Calculations on a pseudomorphic Ru film on Au(111) (θ = 3 ML) with r2SCAN+rVV10 yield an electronic work function (EWF) of 4.81 eV, a min. distance, first deposited layer to substrate gold atoms of 2.81 Å, an average Bader charge of the first-layer atoms of 0.10 e, an abs(m_s) per atom in the topmost layer, Hirshfeld partitioning of 0.00 Bohr magnetons and an E_d − E_F of the surface layer of -1.42 eV. With r2SCAN, we obtain for a free-standing 1.13 nm thick (110) film of Al (aluminium) (Fm-3m, No. 225) (8 ML thick) (remark: this method missed its lab check on elements' work functions) a workfunction ϕ of 4.17 eV. With r2SCAN+rVV10, we obtain for a pseudomorphic Ag film on W(110) (θ = 1 ML) an electronic work function (EWF) of 4.55 eV, a min. distance, first deposited layer to substrate tungsten atoms of 2.86 Å, an average Bader charge of the first-layer atoms of -0.16 e, an abs(m_s) per atom in the topmost layer, Hirshfeld partitioning of 0.00 Bohr magnetons and an E_d − E_F of the surface layer of -4.57 eV. Calculations on CO adlayer on Si-terminated Mo5Si3(110) (surface cell area 1.01 nm²) with rev-vdW-DF2 yield an eΦ at an adsorbate coverage of 1.0 per nm² of 5.09 eV, a Δq_Bader per adsorbate (mean, negative for electron gain) at 1.0 nm⁻² of -0.42 e, an eΦ at an adsorbate coverage of 4.0 per nm² of 5.48 eV, a Δq_Bader per adsorbate (mean, negative for electron gain) at 4.0 nm⁻² of -0.37 e, an eΦ at an adsorbate coverage of 5.0 per nm² of 5.59 eV and a Δq_Bader per adsorbate (mean, negative for electron gain) at 5.0 nm⁻² of -0.35 e. Calculations on an adlayer of IrCp on Ir(211) (1.82 nm² cell) with rev-vdW-DF2 yield an eΦ at an adsorbate coverage of 2.2 per nm² of 3.81 eV, a Δq_Bader per adsorbate (mean, negative for electron gain) at 2.2 nm⁻² of 0.03 e, an eΦ at an adsorbate coverage of 2.7 per nm² of 3.79 eV, a Δq_Bader per adsorbate (mean, negative for electron gain) at 2.7 nm⁻² of 0.01 e, an eΦ at an adsorbate coverage of 3.3 per nm² of 3.60 eV and a Δq_Bader per adsorbate (mean, negative for electron gain) at 3.3 nm⁻² of 0.00 e. Calculations on Pd(110) + 14.0 Cl/nm² (adsorbed on the bare surface) (0.86 nm² surface cell) with r2SCAN+rVV10 (remark: a rebuilt layer, which a real surface needn't reach; its electronic state is in doubt; r2SCAN+rVV10's magnetism here may be an artefact; this method missed its lab check on level shifts) yield an electronic work function of 6.23 eV and a work function change relative to the unmodified surface of 1.48 eV. Calculations on Mo(110) + 1.2 F/nm² (adsorbed on the bare surface) (0.84 nm² surface cell) with RPBE//r2SCAN+rVV10 (remark: r2SCAN+rVV10 missed its lab check on level shifts) yield an electronic work function of 4.40 eV and a work function change relative to the unmodified surface of 0.02 eV. Calculations on a free-standing 0.45 nm diameter [0001] nanowire of Co (P63/mmc) (6 atoms per repeat) with r2SCAN on rescaled PBEsol geometries (remark: this method missed its lab check on elements' work functions) yield a workfunction ϕ of 4.21 eV. With rev-vdW-DF2, we obtain for a CH2CHCH2 overlayer on the Si-terminated (011) face of IrSi (b < a < c axis setting) (surface cell area 1.57 nm²) an eΦ at an adsorbate coverage of 7.0 per nm² of 4.36 eV, a Δq_Bader per adsorbate (mean, negative for electron gain) at 7.0 nm⁻² of -0.51 e, an eΦ at an adsorbate coverage of 7.6 per nm² of 4.34 eV and a Δq_Bader per adsorbate (mean, negative for electron gain) at 7.6 nm⁻² of -0.50 e. Calculations on an adlayer of TiCp on Al-terminated Al3Ti(110) (surface cell area 1.87 nm²) with rev-vdW-DF2 yield an eΦ at an adsorbate coverage of 2.7 per nm² of 3.85 eV, a Δq_Bader per adsorbate (mean, negative for electron gain) at 2.7 nm⁻² of 0.38 e, an eΦ at an adsorbate coverage of 3.2 per nm² of 3.85 eV and a Δq_Bader per adsorbate (mean, negative for electron gain) at 3.2 nm⁻² of 0.36 e. With RPBE on rescaled r2SCAN geometries, we obtain for a free-standing 1.89 nm thick (111) film of Al3Sc (Pm-3m) (8 atomic layers, with 3.5 N atoms/nm² adsorbed in an ordered layer on the top face) (remark: this method missed its lab check on elements' work functions) an average work function of the top and bottom surfaces of 4.38 eV. With r2SCAN+rVV10, we obtain for one Rh atom on free-standing graphene with a single C vacancy whose 3 rim atoms are replaced by N (where it lands, in a periodic sheet of 71 atoms) a φ on the metal-atom side of 3.88 eV. Calculations on a free-standing 1.17 nm thick (10-10) film of Ru (elemental ruthenium) (P63/mmc, No. 194) (atomic layers: 10, termination: Ru on both faces, cut 0.78 Å above the adjacent layer, top-face adsorbate: ordered O, 8.7 at./nm²) with PBEsol on rescaled r2SCAN geometries (remark: this method missed its lab check on elements' work functions) yield an average work function of the top and bottom surfaces of 5.32 eV. With r2SCAN+rVV10, we obtain for one Ni atom on unsupported perfect graphene (relaxed adsorbed position, 72 atoms per periodic cell of the sheet) a φ on the metal-atom side of 3.87 eV. Calculations on Pt(111) + 3.7 Cl/nm² (adsorbed on the bare surface) (0.80 nm² surface cell) with r2SCAN+rVV10 (remark: r2SCAN+rVV10's magnetism here may be an artefact; this method missed its lab check on level shifts) yield an electronic work function of 5.62 eV and a work function change relative to the unmodified surface of -0.17 eV. With r2SCAN+rVV10, we obtain for a pseudomorphic Ti film on Ir(110) (θ = 3 ML) an electronic work function (EWF) of 3.39 eV, a min. distance, first deposited layer to substrate iridium atoms of 2.66 Å, an abs(m_s) per atom in the topmost layer, Hirshfeld partitioning of 0.43 Bohr magnetons and an E_d − E_F of the surface layer of 1.22 eV. With r2SCAN+rVV10, we obtain for individual Pd atom on free-standing graphene with a pore-6 defect (six atoms of one ring removed) and 6 N substitutionals on the rim sites (relaxed adsorbed position, 66 atoms per periodic cell of the sheet) a φ on the metal-atom side of 4.07 eV. Calculations on a free-standing 1.16 nm diameter [10-10] nanowire of Os (osmium) (P63/mmc, No. 194) (36 atoms per period) with r2SCAN (remark: this method missed its lab check on elements' work functions; magnetic here, unlike the bulk, perhaps spuriously) yield a workfunction ϕ of 4.78 eV. With r2SCAN+rVV10, we obtain for pseudomorphic Fe on graphene (θ = 1 ML) an electronic work function (EWF) of 5.00 eV, a min. distance, first deposited layer to substrate carbon atoms of 3.47 Å, an average Bader charge of the first-layer atoms of 0.01 e, an abs(m_s) per atom in the topmost layer, Hirshfeld partitioning of 2.94 Bohr magnetons and an E_d − E_F of the surface layer of -1.08 eV. With r2SCAN+rVV10, we obtain for an inhibitor layer of dichlorodimethylsilane (bound by SiMe2Cl2 → SiC2H6Cl* + Cl*) on TiN(100) (clean surface) (1.78 nm² surface unit cell, packing density 0.6 molecules/nm²) (remark: its electronic state is in doubt) a vacuum level relative to the Fermi level, E_vac − E_F of 3.25 eV. With rev-vdW-DF2//r2SCAN+rVV10, we obtain for Ni(111) + 4.8 Cl/nm² (adsorbed on the bare surface) (0.62 nm² surface cell) (remark: its electronic state is in doubt; r2SCAN+rVV10 missed its lab check on level shifts) an electronic work function of 5.26 eV and a work function change relative to the unmodified surface of -0.08 eV. Calculations on pseudomorphic Ir on Al(111) (1 monolayer) with r2SCAN+rVV10 yield an electronic work function (EWF) of 4.99 eV, a min. distance, first deposited layer to substrate aluminum atoms of 2.47 Å, an abs(m_s) per atom in the topmost layer, Hirshfeld partitioning of 0.00 Bohr magnetons and an E_d − E_F of the surface layer of -2.01 eV. With r2SCAN+rVV10, we obtain for a pseudomorphic Co film on V(110) (θ = 2 ML) (remark: the slab's magnetism may be an artefact) an electronic work function (EWF) of 4.50 eV, a min. distance, first deposited layer to substrate vanadium atoms of 2.49 Å, an average Bader charge of the first-layer atoms of -0.32 e, an abs(m_s) per atom in the topmost layer, Hirshfeld partitioning of 1.96 Bohr magnetons and an E_d − E_F of the surface layer of -1.68 eV. With PBEsol on rescaled r2SCAN geometries, we obtain for a free-standing 0.5 nm thick (100) film of TaP (tantalum monophosphide) (I41md, No. 109) (3 ML thick) (remark: this method missed its lab check on elements' work functions) a workfunction ϕ of 4.73 eV.